Simulation summary

Task: estimate the LAK on r²SCAN geometries result for an O atom (bonded to 1 In and 3 Zn; 3.25 Å from the defect) at interstitial H (charge +1; as a hydroxyl; nearest metals Ga at 2.4 Å, Zn at 2.5 Å, Zn at 2.7 Å, Zn at 2.8 Å and Ga at 2.9 Å) in InGaZnO4 (amorphous) (remark: such values missed their lab check; a learned potential made the glass; includes a lasting rearrangement of the glass).
Answer: ¹⁷O quadrupolar coupling constant C_Q 1.59 MHz

Task: estimate the DFT (r2SCAN) result for slip by 1/2[1-10] on (111) in Cu3Pd [Pm-3m] (between atomic planes 2.12 Å apart) (remark: not checked against measurements).
Answer: unstable stacking fault energy γ_usf with relaxation only normal to the slip plane 566 mJ/m², fractional slip displacement at the energy maximum, relaxed only along the plane normal 0.5, ideal shear strength (atoms relaxed only normal to the slip plane) 6.87 GPa and generalised stacking fault energy at complete slip, with relaxation restricted to the normal direction 41.1 mJ/m²